Simulation summary

We ran PBEsol on Hf₂PdAg₃ (space group P4mm) and found that its lattice parameter a is 3.474 Å and its c-axis length is 8.730 Å. We ran r2SCAN on Al7P6Sb (space group R3) and found that its lattice parameter a is 10.42 Å and its c-axis length is 9.652 Å. We ran SG4 on the (11-20) surface of La6Ag2Zn (space group P-3m1) (10.9 Å film) and found that its density of states N(E) averaged over approximately E_F ± 0.2 eV is 1.274 states/eV per atom. We ran PBEsol on the (110) surface of Ca3SnSe4 (space group P4/mmm) (11.8 Å film) and found that its ionisation energy is 4.1 eV.